4H-SiC (P63mc) with Se on 1.56% of the Si sites (7.6×10²⁰ cm⁻³), periodic array of neutral dopants, site beside 4 C (quasi-cubic), at the undoped r2SCAN lattice, site symmetry 3m, no spin-orbit coupling by TASK on r²SCAN geometries (remark: not checked against measurements; another form is close in energy, and other methods may prefer it) -> calculated mean energy of the in-gap impurity band above the valence band maximum 2.06 eV, calculated lower edge of the impurity band (IB) in the bandgap relative to EV 1.72 eV, calculated maximum energy of the in-gap impurity band (IB), referenced to Ev 2.22 eV, filling fraction of the dopant-induced band in the gap 100 %, Se character of the in-gap impurity band 21 %, contribution from the neighbours of Se to the impurity band in the band gap 46 %
Mg adatom on Ir(111), adsorbed without reacting with the surface by r²SCAN+rVV10 (remark: this method missed its lab check) -> adatom binding energy Eb, free-atom reference (positive = bound) 2.99 eV
the reactant complex of the gas-phase protolysis ScCp2Cl + CH3OH → Sc(CH3O)CpCl + CpH, singlet by r²SCAN-D4//ωB97X-D3(BJ) (remark: not checked against measurements) -> enthalpy relative to the separated reactants at 298 K -79.2 kJ/mol
reactant complex of the gas-phase ligand exchange MoO2I2 + Al(N(CH3)2)3 → MoO2(N(CH3)2)I + Al(N(CH3)2)2I, singlet spin state by ωB97X-D3(BJ) -> ΔS(298 K, 1 bar) relative to separated reactants -199.7 J/(mol K), O···Al separation in the additional bonding contact between the reactants 1.85 Å, O-Al MBO (additional reactant–reactant bond) 0.66, overall charge on the first reactant's atoms by Hirshfeld (stockholder) partitioning -0.06 e